SiH3 adsorbed on Co/Si-terminated CoSi2(110), surface cell area 1.21 nm² | optB88-vdW//rev-vdW-DF2 (remark: not checked against measurements) | ΔEf per adsorbate at 0.8 nm^-2 vs. SiH4(g) and H2(g), mean: -0.95 eV | ΔEf per adsorbate at 2.5 nm^-2 vs. SiH4(g) and H2(g), mean: -0.97 eV | ΔEf per adsorbate at 3.3 nm^-2 vs. SiH4(g) and H2(g), mean: -0.97 eV | ΔEf per adsorbate at 4.1 nm^-2 vs. SiH4(g) and H2(g), mean: -0.96 eV | ΔEf per adsorbate at 4.9 nm^-2 vs. SiH4(g) and H2(g), mean: -0.96 eV | ΔEf per adsorbate at 5.8 nm^-2 vs. SiH4(g) and H2(g), mean: -0.82 eV
reaction SiF* + H* → HF* + Si* on Mo(110) | RPBE//rev-vdW-DF2 (remark: not checked against measurements) | ΔrE for separately adsorbed species: 1.90 eV